Task: estimate the r²SCAN+rVV10 result for one N2 molecule in organosilicate glass (SiCOH) with two methyl groups to three Si (modelled as Si27C18O45H54) (remark: not checked against measurements; the glass is a bond-switching model; in some cells the top is approximate, as no saddle converged, or the gas only turns or shifts at the saddle, or what the saddle joins is unconfirmed, or one of the path's saddles is unconfirmed, so the barrier may be too low).
Answer: barrier to permeation (highest point of the easiest path through the glass, relative to the free gas, median over 5 cells) 0.15 eV, barrier to permeation with zero-point energy (highest point of the easiest path through the glass, relative to the free gas, median over 5 cells) 0.18 eV, barrier to diffusion (highest point of the easiest path through the glass, relative to the lowest site, median over 5 cells) 0.39 eV and barrier to diffusion with zero-point energy (highest point of the easiest path through the glass, relative to the lowest site, median over 5 cells) 0.39 eV

Q: What does r²SCAN+rVV10 give for one H2 molecule in non-crystalline ZrO2 (single-cell bottleneck in a ring containing 4 zirconium and 4 oxygen atoms, center-to-nearest-atom distance 0.64 Å in the pristine glass, closest approach 1.90 Å between H and O) (remark: not checked against measurements; a learned potential made the glass; bonds of the glass change; for the intact gas, which may also react with the glass)?
A: The barrier to permeation (highest point of the easiest path through the glass, relative to the free gas) is 1.84 eV, the barrier to diffusion (highest point of the easiest path through the glass, relative to the lowest site) is 1.60 eV and the zero-point correction to the barrier to permeation is 0.20 eV.

Task: estimate the rev-vdW-DF2 on r²SCAN+rVV10 geometries result for one NO molecule in OSG (SiCOH) with a Si-CH2-Si to Si-O-Si ratio of 1:3 (Si32C16O48H32 cell) (one simulation cell's bottleneck, Si7C1O6 ring, centered 2.06 Å from the closest atom of the pristine glass, closest contact O···H = 2.13 Å) (remark: not checked against measurements; the glass is a bond-switching model; the search can miss sites where the gas takes an electron or reacts).
Answer: barrier to permeation (highest point of the easiest path through the glass, relative to the free gas) 0.93 eV and barrier to diffusion (highest point of the easiest path through the glass, relative to the lowest site) 1.25 eV

Q: What does r²SCAN on r²SCAN+rVV10 geometries give for one Kr atom in amorphous SiO2 of ordinary density, built by bond switching (at one cell's bottleneck, in a ring of 7 Si and 7 O atoms, centred 2.22 Å from the nearest atom of the undisturbed glass, closest contact Kr to O 2.69 Å) (remark: the same calculation in r2SCAN+rVV10 missed its lab check on average over such films; the glass is a bond-switching model)?
A: The barrier to permeation (highest point of the easiest path through the glass, relative to the free gas) is 2.29 eV and the barrier to diffusion (highest point of the easiest path through the glass, relative to the lowest site) is 2.37 eV.

Task: estimate the r²SCAN on r²SCAN+rVV10 geometries result for one H2O molecule in phosphosilicate glass with one P to eight Si (modelled as Si32P4O74) (at one cell's bottleneck, in a ring of 8 Si, 1 P and 9 O atoms, centred 2.15 Å from the nearest atom of the undisturbed glass, closest contact H to O 1.78 Å) (remark: not checked against measurements; the glass is a bond-switching model).
Answer: barrier to permeation (highest point of the easiest path through the glass, relative to the free gas) 0.34 eV and barrier to diffusion (highest point of the easiest path through the glass, relative to the lowest site) 0.82 eV

Task: estimate the PBE0-D3(BJ) on r²SCAN+rVV10 geometries result for one NH3 molecule in hydrogenated amorphous silicon carbonitride (a-SiCN:H, 39 at.% H, Si36N22C28H54 cell) (at the bottleneck of one simulation cell, centered 1.84 Å from the nearest atom of the unperturbed glass, shortest guest–host contact H···H 1.97 Å) (remark: not checked against measurements; the glass is a bond-switching model).
Answer: barrier to permeation (highest point of the easiest path through the glass, relative to the free gas) -0.01 eV and barrier to diffusion (highest point of the easiest path through the glass, relative to the lowest site) 0.44 eV

Task: estimate the r²SCAN+rVV10 result for one He atom in amorphous C96H54 (a-C:H, [H] = 36 at.%) (remark: not checked against measurements; the glass is a bond-switching model).
Answer: barrier to permeation (highest point of the easiest path through the glass, relative to the free gas, median over 5 cells) 0.47 eV, barrier to permeation with zero-point energy (highest point of the easiest path through the glass, relative to the free gas, median over 5 cells) 0.52 eV, barrier to diffusion (highest point of the easiest path through the glass, relative to the lowest site, median over 5 cells) 0.50 eV and barrier to diffusion with zero-point energy (highest point of the easiest path through the glass, relative to the lowest site, median over 5 cells) 0.53 eV

Task: estimate the r²SCAN+rVV10 result for one Kr atom in non-crystalline SiC hydrogenated to 42 at.% H (cell formula Si40C44H60) (single-cell bottleneck, center-to-nearest-atom distance 1.64 Å in the pristine glass, closest approach 2.08 Å between Kr and H) (remark: not checked against measurements; the glass is a bond-switching model).
Answer: barrier to permeation (highest point of the easiest path through the glass, relative to the free gas) 1.94 eV, barrier to diffusion (highest point of the easiest path through the glass, relative to the lowest site) 1.72 eV and zero-point correction to the barrier to permeation 0.02 eV

Q: What does rev-vdW-DF2 on r²SCAN+rVV10 geometries give for one CO2 molecule in organosilicate glass (SiCOH) with one methyl group to three Si (modelled as Si30C10O55H30) (at one cell's bottleneck, centred 2.33 Å from the nearest atom of the undisturbed glass, closest contact O to H 2.23 Å) (remark: not checked against measurements; the glass is a bond-switching model)?
A: The barrier to permeation (highest point of the easiest path through the glass, relative to the free gas) is -0.04 eV and the barrier to diffusion (highest point of the easiest path through the glass, relative to the lowest site) is 0.28 eV.

Q: What does r²SCAN on r²SCAN+rVV10 geometries give for one Ar atom in non-crystalline Nb2O5 (single-cell bottleneck in a ring containing 5 niobium and 5 oxygen atoms, center-to-nearest-atom distance 1.91 Å in the pristine glass, closest approach 2.48 Å between Ar and O) (remark: not checked against measurements; a learned potential made the glass; bonds of the glass change)?
A: The barrier to permeation (highest point of the easiest path through the glass, relative to the free gas) is 3.15 eV and the barrier to diffusion (highest point of the easiest path through the glass, relative to the lowest site) is 2.80 eV.

Task: estimate the PBE0-D3(BJ) on r²SCAN+rVV10 geometries result for one HF molecule in fluorosilicate glass (SiOF) with 7% F (modelled as Si36F8O68) (at one cell's bottleneck, in a ring of 13 Si and 13 O atoms, centred 2.34 Å from the nearest atom of the undisturbed glass, closest contact H to O 1.80 Å) (remark: not checked against measurements; the glass is a bond-switching model).
Answer: barrier to permeation (highest point of the easiest path through the glass, relative to the free gas) -0.12 eV and barrier to diffusion (highest point of the easiest path through the glass, relative to the lowest site) 0.21 eV

Task: estimate the rev-vdW-DF2 on r²SCAN+rVV10 geometries result for one H2O molecule in amorphous SiOC (9 at.% C, no H, modeled as Si42C10O64) (single-cell bottleneck, center-to-nearest-atom distance 2.4 Å in the pristine glass, closest approach 1.98 Å between H and O) (remark: not checked against measurements; the glass is a bond-switching model; for the intact gas, which may also react with the glass; the gas only turns or shifts at the saddle; the top is approximate, as no saddle converged).
Answer: barrier to permeation (highest point of the easiest path through the glass, relative to the free gas) 0.00 eV and barrier to diffusion (highest point of the easiest path through the glass, relative to the lowest site) 0.74 eV

Q: What does r²SCAN+rVV10 give for one He atom in non-crystalline HfAl2O5 (bottleneck site of one supercell, within a ring formed by 4 Al and 4 O atoms, centred 1.26 Å from the closest atom of the undistorted network, shortest contact He···Al = 1.84 Å) (remark: not checked against measurements; a learned potential made the glass; bonds of the glass change)?
A: The barrier to permeation (highest point of the easiest path through the glass, relative to the free gas) is 2.11 eV, the barrier to diffusion (highest point of the easiest path through the glass, relative to the lowest site) is 1.85 eV and the zero-point correction to the barrier to permeation is 0.09 eV.

Q: What does r²SCAN+rVV10 give for one H2O molecule in non-crystalline Si4O5N2 (remark: not checked against measurements; a learned potential made the glass; for the intact gas, which may also react with the glass; in some cells a lower path may be missing, or the top is approximate, as no saddle converged)?
A: The barrier to permeation (highest point of the easiest path through the glass, relative to the free gas, median over 5 cells) is 0.66 eV, the barrier to permeation with zero-point energy (highest point of the easiest path through the glass, relative to the free gas, median over 5 cells) is 0.79 eV, the barrier to diffusion (highest point of the easiest path through the glass, relative to the lowest site, median over 5 cells) is 1.30 eV and the barrier to diffusion with zero-point energy (highest point of the easiest path through the glass, relative to the lowest site, median over 5 cells) is 1.30 eV.

Q: What does rev-vdW-DF2 on r²SCAN+rVV10 geometries give for one He atom in sp²-bonded amorphous phase of BN (single-cell bottleneck in a ring containing 6 boron and 6 nitrogen atoms, center-to-nearest-atom distance 1.81 Å in the pristine glass, closest approach 2.02 Å between He and N) (remark: not checked against measurements; the glass is a bond-switching model)?
A: The barrier to permeation (highest point of the easiest path through the glass, relative to the free gas) is 1.65 eV and the barrier to diffusion (highest point of the easiest path through the glass, relative to the lowest site) is 1.71 eV.

Task: estimate the rev-vdW-DF2 on r²SCAN+rVV10 geometries result for one H2 molecule in hydrogenated amorphous silicon carbonitride (SiCN:H) with 21% H (modelled as Si46N32C26H28) (at one cell's bottleneck, in a ring of 6 Si, 3 C and 3 N atoms, centred 1.46 Å from the nearest atom of the undisturbed glass, closest contact H to H 1.81 Å) (remark: not checked against measurements; the glass is a bond-switching model; for the intact gas, which may also react with the glass).
Answer: barrier to permeation (highest point of the easiest path through the glass, relative to the free gas) 1.52 eV and barrier to diffusion (highest point of the easiest path through the glass, relative to the lowest site) 1.62 eV

Q: What does rev-vdW-DF2 on r²SCAN+rVV10 geometries give for one triplet O2 molecule in amorphous SiO2 with one OH group to six Si (modelled as Si36O75H6) (remark: not checked against measurements; the glass is a bond-switching model; the search can miss sites where the gas takes an electron or reacts)?
A: The barrier to permeation (highest point of the easiest path through the glass, relative to the free gas, median over 5 cells) is 0.73 eV and the barrier to diffusion (highest point of the easiest path through the glass, relative to the lowest site, median over 5 cells) is 0.97 eV.

Task: estimate the PBE0-D3(BJ) on r²SCAN+rVV10 geometries result for one Ne atom in non-crystalline Si3N4 (single-cell bottleneck in a ring containing 5 silicon and 5 nitrogen atoms, center-to-nearest-atom distance 1.18 Å in the pristine glass, closest approach 2.20 Å between Ne and N) (remark: not checked against measurements; a learned potential made the glass; bonds of the glass change).
Answer: barrier to permeation (highest point of the easiest path through the glass, relative to the free gas) 4.49 eV and barrier to diffusion (highest point of the easiest path through the glass, relative to the lowest site) 4.10 eV

Q: What does rev-vdW-DF2 on r²SCAN+rVV10 geometries give for one H2O molecule in x = 1.75 composition of a-SiOₓ modeled by Si40O70 (single-cell bottleneck in a ring containing 7 silicon and 6 oxygen atoms, center-to-nearest-atom distance 1.98 Å in the pristine glass, closest approach 1.80 Å between H and O) (remark: not checked against measurements; the glass is a bond-switching model)?
A: The barrier to permeation (highest point of the easiest path through the glass, relative to the free gas) is 0.46 eV and the barrier to diffusion (highest point of the easiest path through the glass, relative to the lowest site) is 0.95 eV.

Q: What does rev-vdW-DF2 on r²SCAN+rVV10 geometries give for one H2O molecule in amorphous TiO2 (remark: not checked against measurements; a learned potential made the glass; for the intact gas, which may also react with the glass; in some cells the gas reacts beyond the saddle, or a lower path may be missing, or the gas only turns or shifts at the saddle)?
A: The barrier to permeation (highest point of the easiest path through the glass, relative to the free gas, median over 5 cells) is 1.57 eV and the barrier to diffusion (highest point of the easiest path through the glass, relative to the lowest site, median over 5 cells) is 2.16 eV.

Q: What does r²SCAN+rVV10 give for one Ar atom in non-crystalline Ta2O5 (remark: not checked against measurements; a learned potential made the glass; in some cells one of the path's saddles is unconfirmed, so the barrier may be too low)?
A: The barrier to permeation (highest point of the easiest path through the glass, relative to the free gas, median over 5 cells) is 3.25 eV, the barrier to permeation with zero-point energy (highest point of the easiest path through the glass, relative to the free gas, median over 5 cells) is 3.28 eV, the barrier to diffusion (highest point of the easiest path through the glass, relative to the lowest site, median over 5 cells) is 3.08 eV and the barrier to diffusion with zero-point energy (highest point of the easiest path through the glass, relative to the lowest site, median over 5 cells) is 3.09 eV.

Q: What does r²SCAN+rVV10 give for one N2 molecule in non-crystalline Si2N2O (remark: not checked against measurements; a learned potential made the glass; for the intact gas, which may also react with the glass)?
A: The barrier to permeation (highest point of the easiest path through the glass, relative to the free gas, median over 5 cells) is 4.39 eV, the barrier to permeation with zero-point energy (highest point of the easiest path through the glass, relative to the free gas, median over 5 cells) is 4.46 eV, the barrier to diffusion (highest point of the easiest path through the glass, relative to the lowest site, median over 5 cells) is 3.81 eV and the barrier to diffusion with zero-point energy (highest point of the easiest path through the glass, relative to the lowest site, median over 5 cells) is 3.83 eV.

Task: estimate the r²SCAN on r²SCAN+rVV10 geometries result for one H2O molecule in organosilica glass (SiCOH) with equimolar CH3 and Si (model composition Si22C22O33H66) (remark: not checked against measurements; the glass is a bond-switching model; in some cells a lower path may be missing).
Answer: barrier to permeation (highest point of the easiest path through the glass, relative to the free gas, median over 5 cells) 0.01 eV and barrier to diffusion (highest point of the easiest path through the glass, relative to the lowest site, median over 5 cells) 0.42 eV

Q: What does PBE0-D3(BJ) on r²SCAN+rVV10 geometries give for one CH4 molecule in H-containing amorphous SiBCN (8 at.% H, simulated as Si28B24N54C8H10) (bottleneck of a single cell, ring of 4 Si + 3 B + 7 N, center 1.54 Å from nearest unperturbed host atom, min. contact H–B 1.56 Å) (remark: not checked against measurements; the glass is a bond-switching model; for the intact gas, which may also react with the glass)?
A: The barrier to permeation (highest point of the easiest path through the glass, relative to the free gas) is 4.65 eV.

Q: What does rev-vdW-DF2 on r²SCAN+rVV10 geometries give for one HF molecule in BPSG (Si28B6P4O75 model, Si:B:P = 14:3:2) (one cell's bottleneck, 5 Si/1 B/1 P/7 O ring, center 2.23 Å from nearest pristine-glass atom, min. contact 1.66 Å (H–O)) (remark: not checked against measurements; the glass is a bond-switching model; for the intact gas, which may also react with the glass)?
A: The barrier to permeation (highest point of the easiest path through the glass, relative to the free gas) is -0.04 eV and the barrier to diffusion (highest point of the easiest path through the glass, relative to the lowest site) is 0.57 eV.

Q: What does r²SCAN on r²SCAN+rVV10 geometries give for one Ar atom in amorphous HfO2 (remark: not checked against measurements; a learned potential made the glass; in some cells a lower path may be missing)?
A: The barrier to permeation (highest point of the easiest path through the glass, relative to the free gas, median over 5 cells) is 5.54 eV and the barrier to diffusion (highest point of the easiest path through the glass, relative to the lowest site, median over 5 cells) is 3.58 eV.

Task: estimate the r²SCAN+rVV10 result for one Ne atom in H12Si108 model of a-Si:H with 10% H (bottleneck of one simulation cell, 8-membered Si ring, centred 2.29 Å from the closest atom of the pristine glass, closest contact Ne···Si 2.47 Å) (remark: not checked against measurements; a learned potential made the glass).
Answer: barrier to permeation (highest point of the easiest path through the glass, relative to the free gas) 2.09 eV, barrier to diffusion (highest point of the easiest path through the glass, relative to the lowest site) 1.93 eV and zero-point correction to the barrier to permeation 0.04 eV